formula; case; method; spin density integrated over the atom's Voronoi cell [electrons]
c-Si; manganese in an interstitial position, charge 0, spin 3/2, about C3v symmetry, nucleus: Si with 4 Si at 2.32 to 2.35 Å, 4.8 Å from the atom with the most spin; DD-PBE0 on HSE06 geometries; 0.014